Formula & Space group & System & Functional & Remark & Result \\
\hline
tetragonal Ir4Ru & I4/m & - & HSE06 hybrid DFT & - & calculated band gap 0.00 eV \\
rhombohedral ordered Sn0.5Ge0.125Si0.375 & R3m & neutral Si vacancy (next to 3 Si and 1 Sn), vs. pure elements, 32 atoms/cell & HSE06 hybrid DFT & doubtful: it includes the strain energy of another functional's geometry & defect formation energy -0.33 eV \\